At the r²SCAN on r²SCAN+rVV10 geometries level, paired Sc_Al and O_N substituents at the 180° DW on (21-30) in wz-AlN (IDB*, kink density 1 per 2.5 cells, wall displacement via kink migration, defect charge state q = +1, located at (0.333, 0.667, 0) and (-0.333, 0.333, 0) in the non-polar reference (parent) cell, wall coverage one per 123 Å²) (remark: not checked against measurements; uncorrected for its images' field, which can attract the wall) shows a ΔE_barrier for the DW to pass the defect, overall, easier direction of 1.718 eV and a ΔE_barrier for the DW to pass the defect, overall, harder direction of 1.784 eV.

According to harmonic transition-state theory on r²SCAN+rVV10//rev-vdW-DF2, the surface reaction Al(iPr-amd)Cl2(ads) → AlCl2(ads) + iPr-amd(ads) on CoAl(110) (Al/Co termination) (iPr-amd: N,N'-diisopropylacetamidinate) (remark: the same calculation in rev-vdW-DF2 missed its lab check on barriers; the program warned about an electronic state; the slab's lower magnetic state isn't used) has a log10 k_fwd (s⁻¹) at 200 °C of 10.8, a log10 k_fwd (s⁻¹) at 300 °C of 11.2 and a log10 k_fwd (s⁻¹) at 400 °C of 11.4.

At the r²SCAN+rVV10 level, an MFM capacitor of P4mm-phase PbZr0.5Ti0.5O3 (001) with its O-terminated RuO2(101) top and bottom electrodes shorted (11 cation planes thick, ending in PbO, ordered alloy, rutile RuO2 strained to fit the film, single domain, planes counted from the interface that the polarization points away from) (remark: not checked against measurements; the electrode is strained by up to 5.5%; an interface reacted) shows a cation ⟨q_Bader⟩ in cation layer 7 of 1.40 e, a cation ⟨q_Bader⟩ in cation layer 8 of 2.46 e, a cation ⟨q_Bader⟩ in cation layer 9 of 1.39 e, a cation ⟨q_Bader⟩ in cation layer 10 of 2.47 e and a cation ⟨q_Bader⟩ in cation layer 11 of 1.33 e.

According to ωB97M-V/C-PCM//B3LYP-D4, the aqueous cleavage of the Si-C bond of Si(CH2SiH3)2(OH)-CH2SiH3 (a cluster model of SiC or SiCO) by F⁻ (3 further explicit waters, etchant at 1 mol/L, an alternative to the lowest path found, direct path with no adduct) (remark: this method missed its lab check) has a Gibbs free energy barrier at 25 °C (largest rise from the reactants or any preceding minimum) of 143.5 kJ mol⁻¹.

According to r²SCAN+rVV10, ZrO2:Sb (Pca2₁, 6.25% cation-site substitution, 1.56% of O sites vacant for charge balance) (at zero stress, single quasirandom Zr30Sb2O63 supercell without domain walls, tensor axes: 1 long axis, 3 along P (P = 0 in fluorite)) has a frozen-ion piezoelectric constant e33 of 0.66 C m⁻², an internal-relaxation part of the piezoelectric stress coefficient e33 of -2.03 C m⁻² and a clamped-ion elastic stiffness C33 of 405 GPa.

According to DFT-HSE06, the B_C defect in diamond (carbon) (most stable geometry for each charge state) has a one third of the trace of the isotropic elastic dipole tensor, Tr(P)/3, in the -1 charge state with the Fermi energy at the valence-band edge (positive if the defect expands the lattice) of 5.3 eV.

At the binary-encounter-Bethe (BEB) theory on Hartree-Fock orbitals with an ωB97M-V threshold level, gaseous BiO (name: bismuth monoxide) (remark: not checked against measurements) shows an electron-impact TICS at 70 eV of 5.75 Å², an electron-impact TICS at 100 eV of 5.41 Å², an electron-impact TICS at 200 eV of 4.14 Å², an electron-impact TICS at 500 eV of 2.38 Å² and an electron-impact TICS at 1000 eV of 1.43 Å².

According to RPBE//rev-vdW-DF2, TaBr3 adsorbed on Si-terminated TaSi2(10-12) (remark: the same calculation in rev-vdW-DF2 missed its lab check on binding energies; the surface itself rearranges) has a ΔG_ads (harmonic approximation, 200 °C, 10 Pa) of -1.63 eV, a ΔG_ads (harmonic approximation, 300 °C, 10 Pa) of -1.33 eV and a ΔG_ads (harmonic approximation, 400 °C, 10 Pa) of -1.03 eV.